Calculated properties

- magnesium cadmium zinc oxide MgCdZnO3 [P3m1]: r²SCAN density 5.64 g/cm³, energy above competing phases 62 meV/atom, cohesive energy 4.02 eV/atom, states at Fermi level 0.04 per eV per atom